First-principles data

Calculations on Sr₂MgSb₂ in Cmc2₁, orthorhombic (-1.6% axial strain in the [001] direction) with HSE06 hybrid DFT yield a calculated E_gap of 1.34 eV. Calculations on Cu₂AlGaTe₄ in I-4, tetragonal with HSE06 hybrid DFT (remark: doubtful: it includes the strain energy of another functional's geometry) yield a formation energy referenced to the I-42d phases of CuAlTe₂ and CuGaTe₂ of 0.580 meV/atom. With DFT (PBEsol), we obtain for MgZrTa in Cmme, orthorhombic a unit cell dimension a of 3.467 Å, a lattice parameter b of 4.802 Å, a unit cell dimension c of 14.64 Å, a mass density of 8.079 g/cm3 and a mean distance to the closest neighbouring atom of 2.873 Å. With optB88-vdW, we obtain for Au₂AgIn in I4/mmm, tetragonal a formation energy from the elements of -0.11 eV/atom.